compound  symmetry  method  formation energy per atom [eV atom⁻¹]
Sr2LaGaSe5  Cmc21, no. 36  r2SCAN+rVV10  -1.89
BaPdPt2In4  R-3m, no. 166  r2SCAN meta-GGA  -0.65